Calculated properties

1. bare, unpassivated (101) surface of the anatase polymorph of TiO2, surface Ti atom (bonded to 5 O, and to S of the adsorbate; 0.8 Å below the adsorbate-free surface's top heavy atom) beside intact adsorbed BuSH, coverage 0.86 per nm²: r2SCAN on r2SCAN+rVV10 geometries Ti Bader charge (ground state) 2.26 e, net Bader charge of the core-ionized titanium atom, core-hole charge included 2.04 e